Q: What does PBEsol ΔSCF on r²SCAN+rVV10 geometries give for a surface W atom (bonded to 10 W, and to P of the adsorbate; level with the adsorbate-free surface's top heavy atom) beside reacted BuPO3H2 (split into C4H10O2P (on W) and OH (on W)) on W(110) (clean surface) (adsorbate coverage of 0.67 per nm²) (remark: its lab check passed, but had no case like this; other products may be lower)?
A: The BE(W 4f7/2) relative to the Fermi edge with single-line experimental calibration is 30.91 eV and the W 4f7/2 BE shift from the substrate signal is -0.48 eV.